Computed values

Crystal; Space group; System; Functional; Remark; Energy of formation [eV]
ScAgGe; P31m; neutral Ag-on-Ge antisite (next to 3 Ag and 6 Sc), 27-atom cell, from the pure elements; PET-OMAD-S (machine-learned potential); -; 2.0
GaAlPSb; R3m; neutral V_P center, vs. pure elements, 28 atoms/cell; RPBE; doubtful: it includes the strain energy of another functional's geometry; 2.6